{"formula": "N2 Sc2 Zr1", "sg": "No. 166", "xc": "r²SCAN", "hyperbolic spectral bandwidth Δ(ħω) [eV]": 0.00, "mean imaginary part of the interband dielectric function from 800 to 2500 nm": 41}
{"formula": "Mg5In2", "sg": "Ibam", "xc": "r²SCAN", "E_f [eV per atom]": -0.12}
{"formula": "Bi2 Ga1 Li1 Rb2", "sg": "No. 72", "xc": "r²SCAN+rVV10", "average partial charge on rubidium by Bader partitioning [e]": 0.71, "average partial charge on lithium by Bader partitioning [e]": 0.87, "average partial charge on gallium by Bader partitioning [e]": 0.21, "average partial charge on bismuth by Bader partitioning [e]": -1.25}
{"formula": "Eu1 Fr2 I6 Na1", "sg": "No. 225", "xc": "r²SCAN+rVV10", "average partial charge on francium by Bader partitioning [e]": 0.86, "average partial charge on sodium by Bader partitioning [e]": 0.86, "average partial charge on europium by Bader partitioning [e]": 1.70, "average partial charge on iodine by Bader partitioning [e]": -0.71}
{"formula": "Mg11 Pt1 Y1", "sg": "No. 12", "xc": "r²SCAN", "C44 [GPa]": 44.3, "C55 [GPa]": 32.9, "C66 [GPa]": 23.9, "C15 [GPa]": 1.7, "C25 [GPa]": -4.5, "C35 [GPa]": -2.5}
{"formula": "B1 Ba3 Br3 O3", "sg": "No. 2", "xc": "r²SCAN+rVV10", "occupation n_5p per Ba atom": 5.9, "band center ε_5p − E_VBM of occupied Ba states [eV]": -10.94, "occupation n_2p per B atom": 1.1, "band center ε_2p − E_VBM of occupied B states [eV]": -3.68, "occupation n_2p per O atom": 5.2, "band center ε_2p − E_VBM of occupied O states [eV]": -2.10}
{"formula": "Bi4 Ni4 Zr3", "sg": "No. 121", "xc": "r²SCAN", "electron effective mass [mₑ]": 0.76}
{"formula": "Ni1 Pd2 Pt7 Sb2", "sg": "No. 65", "xc": "r²SCAN", "magnetic moment per atom [Bohr magnetons per atom]": 0.00}
{"formula": "As4 Be1 Mg1 Sn2", "sg": "No. 82", "xc": "HSE", "computed band gap E_g [eV]": 1.27}
{"formula": "Co17 Y2", "sg": "No. 166", "xc": "r²SCAN", "site-resolved magnetic moment (Y) [μ_B]": -0.27}
{"formula": "Nb5 Sb2 V1", "sg": "No. 115", "xc": "r²SCAN", "E_f [eV per atom]": -0.32}
{"formula": "Cl1 O2 Rb5", "sg": "No. 140", "xc": "r²SCAN+rVV10", "ab-plane effective electron mass [mₑ]": 0.44, "conduction-band effective mass along c [mₑ]": 0.39}
{"formula": "S2 Se1 Zn3", "sg": "No. 9", "xc": "r²SCAN", "VB1–VB2 splitting [eV]": 0.00}
{"formula": "Ca3 Se4 Sr1", "sg": "No. 65", "xc": "r²SCAN with spin–orbit coupling", "spin-orbit split-off energy [eV]": 0.40, "valence-band spin-splitting energy [meV]": 0.00, "spin-splitting parameter α of the valence band [eV Å]": 0.00, "spin splitting Δ_CB [meV]": 0.00, "spin-splitting parameter α of the conduction band [eV Å]": 0.00}
{"formula": "O1 S2 Ti6", "sg": "No. 12", "xc": "r²SCAN", "average partial charge on titanium by Bader partitioning [e]": 0.86, "average partial charge on oxygen by Bader partitioning [e]": -1.49, "average partial charge on sulfur by Bader partitioning [e]": -1.84}
{"formula": "K2LaBiO4", "sg": "P2/m", "xc": "r²SCAN", "average Bader volume per K atom [Å3]": 19.4, "average Bader volume per La atom [Å3]": 19.0, "average Bader volume per Bi atom [Å3]": 19.4, "average Bader volume per O atom [Å3]": 16.6}
{"formula": "Ga12 Rh1 Sc4", "sg": "No. 229", "xc": "r²SCAN", "lightness (L*)": 79, "CIELAB a* (+ red, − green)": 0.00, "CIE 1976 b* coordinate": 2, "chroma in the CIE L*a*b* colour space": 2}
{"formula": "W2Ru5GaB2", "sg": "P4/mbm", "xc": "r²SCAN", "product of resistivity and electron mean free path along the least favourable axis [×10⁻¹⁶ Ω m²]": 106}
{"formula": "K7Cu3O8", "sg": "P-1", "xc": "r²SCAN", "average Bader volume per K atom [Å3]": 20.2, "average Bader volume per Cu atom [Å3]": 13.2, "average Bader volume per O atom [Å3]": 16.5}
{"formula": "Fe1 Y3 Zn1", "sg": "No. 12", "xc": "r²SCAN", "bulk modulus B_0 [GPa]": 51}
{"formula": "Ir1 La6 Pd2", "sg": "No. 14", "xc": "r²SCAN", "average partial charge on lanthanum by Bader partitioning [e]": 0.94, "average partial charge on iridium by Bader partitioning [e]": -2.02, "average partial charge on palladium by Bader partitioning [e]": -1.82}
{"formula": "Ag1 Ce2 Li3 Se6", "sg": "No. 12", "xc": "HSE", "computed smallest direct gap [eV]": 1.44, "computed E_g (with SOC) [eV]": 1.30}
{"formula": "Cs4 P2 Se9", "sg": "No. 15", "xc": "HSE", "computed band gap E_g [eV]": 2.44}
{"formula": "Sn2 Ta1", "sg": "No. 70", "case": "Sn-119 Mossbauer data", "xc": "r²SCAN", "mean isomer shift δ with respect to CaSnO3 or SnO2 [mm/s]": 2.05}